Computed values

crystal  symmetry  theory  remark  total magnetic moment per atom [Bohr magnetons per atom]
cubic HfRu3B  Pm-3m  r²SCAN  -  0.00
triclinic HoTi53C27N27  P1  r²SCAN  4f moments left out  0.00
trigonal LiCAF  P-31c  PBE0  -  0.00
brannerite-type manganese metavanadate  -  r²SCAN  the magnetic order is undecided  0.00
orthorhombic BaCaHgTe3  Cmcm  r²SCAN+rVV10  -  0.00
tetragonal Zn5Se4S  I-4  r²SCAN  -  0.00
W7Mo5  Cmmm  r²SCAN  -  0.00
hexagonal BaThPd2P2  P6_3/mmc  r²SCAN  -  0.00
hexagonal NaBC  P6_3/mmc  r²SCAN  -  0.00
rhombohedral BiSbSi2Te6  R3  r²SCAN+rVV10  -  0.00
cubic CrTi15N16  Im-3m  r²SCAN  -  0.00
caledonite Pb5Cu2(CO3)(SO4)3(OH)6  -  r²SCAN  -  0.00
monoclinic Zr2CoAs  P2_1/m  r²SCAN  -  0.00
K4Sn2Si3O12  R-3c  r²SCAN  -  0.00
monoclinic PrIn7Se20  Cm  r²SCAN+rVV10  4f moments left out  0.00
Ba2As2S5  Pca21  r²SCAN+rVV10  -  0.00